Calculated properties

Task: estimate the r²SCAN result for the (20-21) face of lithium hexahydroxostannate (Li<sub>2</sub>Sn(OH)<sub>6</sub>) (space group P-31m, trigonal) (remark: perhaps lowered by a distortion).
Answer: surface energy γ 0.17 J/m²